First-principles data

| Formula | Space group | Case | Method | Remark | Result |
|---|---|---|---|---|---|
| 6H-Ba3ZnRu2O9(0001) | - | a half layer of Zn termination above 3 O, from the bulk band edges | DFT-HSE06 | - | electron affinity (EA) 2.84 eV |
| Zr5Pt1.5Ir1.5 | #193 | randomly mixed alloy | DFT-r2SCAN | - | avg. NN spacing (Zr–Pt) 2.90 angstrom; avg. NN spacing (Zr–Ir) 2.87 angstrom; average Pt–Pt nearest-neighbor distance 3.20 angstrom; avg. NN spacing (Pt–Ir) 3.20 angstrom; average Ir–Ir nearest-neighbor distance 3.22 angstrom |
| K2BeF4(010) | #62 | F termination above K2BeF2, from the bulk band edges | DFT-HSE06 | - | valence band maximum below the vacuum level 9.47 eV |
| YAg2In(111) | #225 | a half layer of Ag termination above In | DFT-r2SCAN | - | work function 4.12 eV |
| Co2VGa | Fm-3m | Ga and V on each other's sites, charge: 0 | DFT-r2SCAN | - | site-exchange energy for two neighboring atoms 1.39 eV |
| BaInGa(001) | #12 | Ba termination above In | DFT-r2SCAN | - | work function 2.48 eV |
| MgIrPdSn(100) | #216 | a half layer of MgSn termination above IrPd | DFT-r2SCAN | - | vertical relaxation of surface magnesium (negative towards the centre of the slab) -0.15 angstrom; vertical relaxation of surface tin (negative towards the centre of the slab) -0.14 angstrom |
| CsTmZnTe3(010) | #63 | a half layer of Cs termination above a half layer of Cs and 2 Te, from the bulk band edges | DFT-HSE06 | 4f levels left out | valence band maximum below the vacuum level 2.79 eV |
| Al4(P2S6)3 | #5 | As incorporated on the S sublattice, Wyckoff position 4c at (0.08, 0.18, 0.23) | r²SCAN+rVV10 with HSE06 band edges | - | number of unpaired electrons per defect of charge +1 0.00; number of unpaired electrons per defect of charge 0 1; number of unpaired electrons per defect of charge -1 0.00 |
| tetragonal SiS2 | - | S-on-Si antisite defect | DFT-HSE06 | - | (-1/-2) double acceptor level above the valence band 2.74 eV; (-1/-2) double acceptor level below the conduction band 1.46 eV; (-2/-4) transition level above the valence band 4.20 eV; (-2/-4) transition level below the conduction band 0.00 eV |
| YOF | #14 | C incorporated on the O sublattice | r²SCAN with HSE06 band edges | further charges may be stable | (-1/-2) double acceptor level above the valence band 4.52 eV; (-1/-2) double acceptor level below the conduction band 2.14 eV |
| InGaZnO4 | #10 | N-vacancy pair (N_O–V_Ga), ordered mixed crystal | PBE0 | the host may rearrange around N_O–v_Ga(+4); N_O–v_Ga(+4) may not be converged; the host may rearrange around N_O–v_Ga(+2) | (+4/+2) transition level above the valence band 1.48 eV |
| Zr6Zn5Ga | Immm | (001) surface, ending in Zr2ZnGa over Zr2Zn2 | DFT-r2SCAN | - | work function 4.31 eV |
| Ca2YGaTe5 | Cmc21 | (010) surface, ending in Te over Te, from the bulk band edges | r²SCAN+rVV10 | - | electron affinity (EA) 4.82 eV |
| Ti3Sn2O10(100) | #35 | 5 O termination above Ti6Sn4O10, from the bulk band edges | DFT-r2SCAN | - | valence band maximum below the vacuum level 7.81 eV |
| La5Si3(001) | #140 | a half layer of Si termination above 2 La | DFT-r2SCAN | - | magnetic moment within the atomic spheres of the uppermost La atoms 0.00 Bohr magnetons |
| As2O5 | #19 | C incorporated on the O sublattice, Wyck. 4a, frac. coords. 0.21 0.22 0.25 | DFT-HSE06 | further charges may be stable | (0/-2) transition level above the valence band 3.15 eV; (0/-2) transition level below the conduction band 0.62 eV |
| BeSiAsP | #9 | As vacancy | r²SCAN with HSE06 band edges | - | emission FWHM at 300 K for electron capture in charge state +1 0.28 eV |
| Si3N4 | #176 | migration of the Ti interstitial, β-phase, doubly positive, unpaired electrons: 2 | DFT-HSE06 | - | migration barrier along [0 0 1] 0.70 eV |
| Si | - | C-N pair (C_Si–N_Si) | DFT-r2SCAN | - | pairing energy ((C_Si–N_Si)⁰ formed from C_Si⁰ + N_Si⁰, positive = bound) 0.60 eV; pairing energy ((C_Si–N_Si)⁻¹ formed from C_Si⁰ + N_Si⁻¹, positive = bound) 0.92 eV |
| CdAl4O7(111) | #15 | O termination above Cd, Al and O, from the bulk band edges | DFT-HSE06 | - | electron affinity (EA) 3.43 eV |
| Mn2FeAl(100) | #47 | MnAl termination above MnFe | DFT-r2SCAN | - | work function 4.23 eV |
| Gd0.875Y0.125VO4 | #141 | randomly mixed alloy | DFT-HSE06 | - | computed energy gap 4.51 eV |
| BaGe2P2(001) | #105 | a half layer of Ba termination above Ba and 2 Ge, from the bulk band edges | DFT-HSE06 | - | valence band maximum below the vacuum level 2.61 eV |
| CeNbO4 | C2/c | (110) surface, ending in CeO over O, from the bulk band edges | DFT-HSE06 | - | valence band maximum below the vacuum level 3.69 eV |
| ilmenite-type TiSnO3 | - | interstitial Sn | r²SCAN+rVV10 with HSE06 band edges | further charges may be stable | ZPL (h⁺ capture at q = +1) 1.28 eV; lattice relaxation energy for hole capture by the +1 charge state 0.70 eV; average phonon energy for hole capture in charge state +1 65 meV; lower bound on the Huang–Rhys factor S for hole capture in charge state +1 10.9; classical barrier height Eb for nonradiative h⁺ capture at q = +1 0.12 eV; PL band maximum ħω_max for radiative capture of a VBM hole in charge state +1 0.57 eV |
| YScS3(001) | #62 | 2 S termination above S | DFT-r2SCAN | - | surface energy γ 0.87 J/m^2 |
| γ-Sn3N4 | - | Si incorporated on the N sublattice | r²SCAN with HSE06 band edges | further charges may be stable | (+3/+2) triple donor level above the valence band 1.57 eV; (+3/+2) triple donor level below the conduction band 0.07 eV; (+2/+1) double donor level above the valence band 1.60 eV; (+2/+1) double donor level below the conduction band 0.03 eV; (+1/0) donor level below the conduction band 0.01 eV |
| Na2Pr4O2Cl9(10-1) | #11 | 2 Cl termination above Cl, from the bulk band edges | DFT-r2SCAN | 4f levels left out | electron affinity (EA) 2.43 eV |
| Ag2Ni2AsO6(13-1) | #12 | O termination above 2 O | DFT-r2SCAN | - | work function 5.62 eV |
| Sr6GeO8(100) | #225 | O termination above Sr4O2, from the bulk band edges | DFT-r2SCAN | - | valence band maximum below the vacuum level 3.64 eV |
| Sr2NiMoO6(100) | #87 | O termination above O | r²SCAN+U | - | surface energy γ 1.12 J/m^2 |